## Si2CN4 in Aea2, Sc on Si's site
DFT-r2SCAN results
Bader charge of the Sc atom (defect charge -1): 1.98 e

## zircon-type HfSiO₄, scandium-for-silicon substitution (ScSi)
DFT-r2SCAN results
remark: this charge state isn't settled
Bader charge of the Sc atom (defect charge +3): 2.02 e
Bader charge of the Sc atom (defect charge +2): 2.04 e
Bader charge of the Sc atom (defect charge -1): 2.00 e

## ScF3(100) at its fivefold site, top Sc atom (originally bonded to 5 F) carrying 2 CH3COO (the surface has 2 F fewer), 1.62 nm² cell
r2SCAN+rVV10 results
remark: a state may be metastable; includes a rearrangement of the surface
Bader charge of the Sc atom: 2.26 e
total Bader charge of the ligands: -1.39 e
outward displacement of the Sc atom: 0.08 Å
length of the Sc atom's shortest bond to the surface: 2.00 Å
number of the Sc atom's remaining bonds to the surface: 4